Computed values

SnGeBi2Te5 (R3m) | rev-vdW-DF2 | formation energy from the elements -0.19 eV per atom
Ta2NbCN2 (Pm) | RPBE (remark: doubtful: it includes the strain energy of another functional's geometry) | formation energy from the elements -0.93 eV per atom
ordered Hf0.25Ti0.75GeSi (C2) | PET-OMat-S (machine-learned potential) | formation energy from the elements -0.45 eV per atom
AlB7As8 (Imm2) | DFT (LDA) (remark: doubtful: it includes the strain energy of another functional's geometry) | formation energy from the elements 0.54 eV per atom
NaAsSTe (Pmm2) | PET-OMAD-S (machine-learned potential) | formation energy from the elements -0.29 eV per atom
Pt2GeSi (P21) | DFT (PBE) (remark: doubtful: it includes the strain energy of another functional's geometry) | formation energy from the elements -0.39 eV per atom
Ag2In3 (P-3m1) | PET-OMat-S (machine-learned potential) | formation energy from the elements -0.01 eV per atom
SnMoSSe3 (P3m1) | rev-vdW-DF2 (remark: doubtful: it relaxed to a cell whose proportions differ from the given one's by over 8%) | formation energy from the elements -0.30 eV per atom
NiAs-type MnSb | SevenNet-0 (machine-learned potential) | formation energy from the elements -0.03 eV per atom; vs lab value: formation enthalpy = -27.2 kJ/mol, or -0.141 eV/atom (hexagonal, 298 K)
Ta5CrC3N3 (Imm2) | DFT (PBEsol) | formation energy from the elements -0.68 eV per atom
Ba2PbSnO6 (Fm-3m) | DFT (PBEsol) | formation energy from the elements -2.06 eV per atom
Ni2PCl (P3m1) | MACE-MPA-0 (machine-learned potential) (remark: doubtful: it relaxed to a cell whose proportions differ from the given one's by over 8%) | formation energy from the elements -0.22 eV per atom